| Compound | System | Functional | Remark | Reaction threshold energy from thermochemistry at 0 K [eV] |
|---|---|---|---|---|
| gas-phase dissociative ionization e⁻ + GaCl2(dmp) → GaCl2⁺ + dmp + 2 e⁻ | dmp: 3-dimethylaminopropyl | r2SCAN-D4//ωB97X-D3(BJ) | not checked against measurements | 12.17 |
| gas-phase dissociative ionization e⁻ + FeCpCl(CO)2 → FeCl(CO)2 + Cp⁺ + 2 e⁻ | - | PBE0-D3(BJ)//ωB97X-D3(BJ) | not checked against measurements; a ground state's spin is unsure | 10.72 |
| gas-phase DI process e⁻ + Ge(OH)3 → 2e⁻ + Ge(OH)2⁺ + OH | - | B2GP-PLYP-D3(BJ)//ωB97X-D3(BJ) | not checked against measurements | 11.75 |
| gas-phase dissociative electron attachment e⁻ + SiBr(OMe)3 → Si(OMe)3⁻ + Br | - | ωB97M-V//ωB97X-D3(BJ) | not checked against measurements | 2.91 |
| gas-phase dissociative electron attachment e⁻ + ZnEt(SH) → ZnEt + SH⁻ | - | CCSD(T)//ωB97X-D3(BJ) | not checked against measurements | 1.47 |
| dissociative ionization of gas-phase CCl2 by electron impact to give CCl⁺ + Cl + 2e⁻ | - | ωB97M-V//ωB97X-D3(BJ) | - | 12.14 |
| gas-phase dissociative ionization e⁻ + GaMe(OMe)2 → GaMe(OMe) + OCH3⁺ (rearranged) + 2 e⁻ | - | ωB97M-V//ωB97X-D3(BJ) | not checked against measurements | 10.98 |
| gas-phase dissociative ionization e⁻ + tmeda → (CH3)2NCHCH2N(CH3)2⁺ + H + 2 e⁻ | parent molecule: tetramethylethylenediamine | CCSD(T)//ωB97X-D3(BJ) | - | 8.90 |
| the gas-phase dissociative ionization e⁻ + Ni(O)H → NiO + H⁺ + 2 e⁻ | - | ωB97M-V//ωB97X-D3(BJ) | not checked against measurements; a ground state's spin is unsure | 15.62 |
| gas-phase dissociative electron attachment e⁻ + Ti(OtBu)3 → Ti(OtBu)2⁻ + OtBu | - | B2GP-PLYP-D3(BJ)//ωB97X-D3(BJ) | not checked against measurements; spin-contaminated | 4.36 |
| gas-phase dissociative ionization e⁻ + SiHMeCl2 → SiHMeCl + Cl⁺ + 2 e⁻ | - | PBE0-D3(BJ)//ωB97X-D3(BJ) | not checked against measurements | 17.71 |
| NiPr2⁻ + SnCl3 fragmentation channel in DEA to gaseous SnCl3(NiPr2) | - | r2SCAN-D4//ωB97X-D3(BJ) | not checked against measurements | 1.54 |
| gas-phase dissociative ionization e⁻ + Al(nPr)Cl2 → AlCl2⁺ + nPr + 2 e⁻ | - | CCSD(T)//ωB97X-D3(BJ) | not checked against measurements | 11.22 |
| electron-impact fragmentation of ClO2F gas into the cation ClOF⁺ and the atomic anion O⁻ | - | PBE0-D3(BJ)//ωB97X-D3(BJ) | not checked against measurements | 12.33 |
| the gas-phase dissociative ionization e⁻ + HfCl3(NH3) → HfCl2(NH3)⁺ + Cl + 2 e⁻ | - | CCSD(T)//ωB97X-D3(BJ) | not checked against measurements | 11.13 |
| the gas-phase dissociative ionization e⁻ + AlMe2(SiMe3) → AlMe(SiMe3) + CH3⁺ + 2 e⁻ | - | B2GP-PLYP-D3(BJ)//ωB97X-D3(BJ) | not checked against measurements | 13.11 |